Computed values

With vdW-DF-cx, we obtain for a thin film exposing the (11-20) face of C₂HfSi (about 10 Å thick (on the ordered crystal's own axes), with Ti for the outermost Hf) a valence band maximum below the vacuum level of 3.9 eV.
When OSn (P4/nmm) is measured, the electron affinity is 3.8 eV (printed film about 4 nm thick, UPS). Calculations on a 2D sheet of OSn [Pmn2₁] (1 layer) with HSE06 yield a CBM depth below vacuum of 2.6 eV.
With PBE+D3(BJ), we obtain for the Cd(Ga) defect (site 4 of 4) in Ga₄SSe₃ [P3m1] (1 in 16) a computed E_LUMO − E_HOMO of 0.000 eV.
With PBEsol, we obtain for Al₃AsO₁₂P₂ [C2] a volume per atom of 13 Å³ per atom.
Calculations on the (001) γ-AlLiO₂ surface (11.0 Å film) with PBEsol+D3 (remark: doubtful: it includes the strain energy of another functional's geometry) yield an E_surf of 2.1 J/m².
Calculations on BrCaCl₅Rb₂Sn [Amm2] with LDA (VWN) (remark: doubtful: it includes the strain energy of another functional's geometry) yield an E_mix (ref. Rb₂Ca₂Cl₅Br and Rb₂Sn₂Cl₅Br, both Cmmm) of 14.04 meV atom⁻¹.
Calculations on the (001) CoRh surface [C2/m] (7.9 Å film) with r2SCAN yield a total magnetic moment per atom of 1.4 μB/atom.
With LDA, we obtain for the (111) surface of fluorite-type CoSi2 [Fm-3m] (12.3 Å film) (remark: doubtful: it includes the strain energy of another functional's geometry) an E_surf of 1.8 J/m².
Calculations on the (001) B20 NiSi surface [P2₁3] (6.7 Å film) with MACE-MPA-0 (machine-learned potential) yield an E_surf of 1.2 J/m².
Calculations on Br₂ClNi₂P [Pmm2] with LDA yield a density of electronic states g(E) within roughly 0.2 eV on either side of the Fermi level of 0.416 states/eV per atom, a spin polarization near the Fermi level of -7.70 % and a largest atomic spin magnetic moment of 0.728 Bohr magnetons.
Calculations on WMo2ReS8 [Pmm2] with GFN1-xTB (tight binding) (remark: doubtful: it relaxed to a cell whose proportions differ from the given one's by over 8%) yield a density of electronic states g(E) within roughly 0.4 eV on either side of the Fermi level of 0.216 states/eV per atom.
With PBE+D3(BJ), we obtain for VSnSe4 [P2/m] a volume per atom of 22 Å³ per atom.
Calculations on the Cd(Mg) defect (site 3 of 3) in Al₃Mg₅ [C2] (10% Cd) with LAK (remark: doubtful: the k-mesh, or the interpolation on it, may be too coarse) yield a density of electronic states g(E) within roughly 0.4 eV on either side of the Fermi level of 0.351 states/eV per atom.
With PBEsol, we obtain for a neutral S vacancy in zinc-blende ZnS [F-43m] (32-atom cell, S-rich) a ΔEf of 3.8 eV.
With LDA, we obtain for the Va(Se)⁰ defect (next to 2 Mo and 1 Ta) in Mo₂Se₈TaW [Pmm2] (24-atom cell, from the pure elements) (remark: doubtful: it includes the strain energy of another functional's geometry) a ΔEf of 3.0 eV.
Calculations on the (11-20) Bi₃SSe₂ surface [P-3m1] (4.5 Å film) with PBEsol yield an E_vac − EF of 3.6 eV.
Calculations on the (11-20) surface of TlIn2P3 [P3m1] (6.3 Å film) with HSEsol yield a computed lowest direct bandgap of 1.546 eV.
Calculations on the (010) As₂MgSi surface [Pna2₁] (12.6 Å film) with PBE yield an avg. NN distance rNN of 2.412 Å, an extent of the slab's atomic coordinates along the surface normal of 11.39 Å and a minimum interatomic distance of 2.247 Å.
With PBEsol, we obtain for the (11-20) NiPt surface [R-3m] (5.3 Å film) (remark: doubtful: it includes the strain energy of another functional's geometry) an E_surf of 2.7 J/m².
With LDA, we obtain for the Va(Al)⁰ defect in AlIr [R-3m] (32-atom cell, Al-rich) a ΔEf of 2.2 eV.
With HSE06, we obtain for the (100) surface of ZrTiO4 [Pmn21] (3.9 Å film) a CBM depth below vacuum of 2.8 eV.
Calculations on a thin film exposing the (110) face of ILi (about 11 Å thick, with H for the outermost I) with HSE06@PBE yield a computed lowest direct bandgap of 3.491 eV.
With PBEsol, we obtain for a neutral Sn-on-In antisite (next to 10 In and 2 Sn) in In5Sn [R32] (under +2% of biaxial strain in the (0001) plane, 24-atom cell) an average nearest-neighbor outward relaxation at the defect site of 0.000 Å and a greatest distance moved by any host atom of 0.020 Å.
With r2SCAN, we obtain for CoCuNiRu [I-4m2] a density of electronic states g(E) within roughly 0.2 eV on either side of the Fermi level of 1.265 states/eV per atom and a mean Fermi speed of 2.224 10⁵ m/s.
With r2SCAN, we obtain for the (001) pyrite-type NiS₂ surface (11.0 Å film) a density of electronic states g(E) within roughly 0.2 eV on either side of the Fermi level of 0.665 states/eV per atom.
When bulk Si (Fd-3m) is measured, the smallest direct gap is 3.48 eV. With HSE06@PBE, we obtain for the (001) surface of diamond cubic Si [Fd-3m] (15.0 Å film, hydrogen-capped) a computed lowest direct bandgap of 1.626 eV.
With PBE, we obtain for the (100) AsLiMnO₄ surface [I-4] (12.4 Å film) a total magnetic moment per atom of 0.7 μB/atom.
With PBEsol, we obtain for the F(O) defect in O₃W [Pm-3m] (1 in 24) (remark: doubtful) a net spin magnetic moment per cell of 0.127 Bohr magnetons and a largest atomic spin magnetic moment of 0.033 Bohr magnetons.
With PBE, we obtain for a thin film exposing the (100) face of GePt₂Si (about 8 Å thick ({110} on the underlying tetragonal axes)) a density of electronic states g(E) within roughly 0.2 eV on either side of the Fermi level of 0.285 states/eV per atom.
Calculations on the (110) L10 NiPd surface (11.3 Å film) with r²SCAN+rVV10 yield an E_vac − EF of 5.0 eV.
Calculations on Mg₇N₆Si [Ibam] with PBE yield a volume per atom of 12 Å³ per atom.
Calculations on TaNb2Sb [Ama2] with LAK yield a density of electronic states g(E) within roughly 0.4 eV on either side of the Fermi level of 0.478 states/eV per atom and an E_mix (ref. Nb₃Sb and Ta₃Sb, both Pm-3n) of 2.389 meV atom⁻¹.